Computed values

crystal; space group; case; method; remark; result
α-quartz O2Si; -; interstitial Cr atom (Cr_i); HSE06; "a lower state may be missing; less sure for a partly filled d or f shell; a charge may not be stable; the host's gap may be too narrow; this method missed its lab check"; "transition level above valence band (0/-1) 7.14 eV; transition level below conduction band (0/-1) 0.69 eV; transition level above valence band (-1/-2) 7.30 eV; transition level below conduction band (-1/-2) 0.52 eV"
Cl adsorbed on free-standing single-layer 2H-MoTe2; -; -; dielectric-dependent range-separated hybrid r²SCAN; such values missed their lab check; "transition level above valence band (+1/0) 0.50 eV; transition level below conduction band (+1/0) 1.40 eV; transition level relative to the vacuum level (+1/0) -4.90 eV; transition level above valence band (0/-1) 0.78 eV; transition level below conduction band (0/-1) 1.12 eV; transition level relative to the vacuum level (0/-1) -4.62 eV"
Al2MgO4 spinel; -; interstitial N atom (N_i); HSE06; "a lower state may be missing; the host's gap may be too narrow; this method missed its lab check"; "transition level above valence band (+3/+1) 1.53 eV; transition level below conduction band (+3/+1) 5.65 eV; transition level above valence band (+1/0) 2.69 eV; transition level below conduction band (+1/0) 4.49 eV; transition level above valence band (0/-1) 3.76 eV; transition level below conduction band (0/-1) 3.43 eV"
zinc-blende InP; F-43m; Nb on In's site; DD-RSH-CAM; "less sure for a partly filled d or f shell; a charge may not be stable"; "transition level above valence band (+2/+1) 0.25 eV; transition level below conduction band (+2/+1) 1.21 eV"
bixbyite In2O3; Ia-3; C on O's site next to C on O's site, in its lowest form at each charge; r²SCAN; not checked against measurements; "transition level above valence band (+4/+2) 0.59 eV; pressure coefficient of the transition level's height above the valence band (+4/+2) -39 meV/GPa; pressure coefficient of the transition level's depth below the conduction band (+4/+2) 73 meV/GPa"
cubic diamond (C); -; interstitial H atom adjacent to B at a substitutional site (H_i–B_C), lowest formation energy configuration for each q; DD-r²SCAN; the pair may not be bound; "transition level above valence band (0/-1) 4.29 eV; pressure coefficient of the transition level's height above the valence band (0/-1) 15 meV/GPa; pressure coefficient of the transition level's depth below the conduction band (0/-1) -9 meV/GPa"
ζ-Nb2O5; -; interstitial As atom (As_i); r²SCAN with HSE06 band edges; "a lower state may be missing; the host's gap is unsure"; "transition level above valence band (+3/-1) 3.52 eV; transition level below conduction band (+3/-1) 0.55 eV"
wurtzite GaN; P63mc, #186; native N interstitial adjacent to an interstitial H atom (N_i–H_i), lowest formation energy configuration for each q; HSE06; "the pair may not be bound; not checked against measurements"; "transition level above valence band (+2/+1) 0.05 eV; pressure coefficient of the transition level's height above the valence band (+2/+1) -12 meV/GPa; pressure coefficient of the transition level's depth below the conduction band (+2/+1) 50 meV/GPa"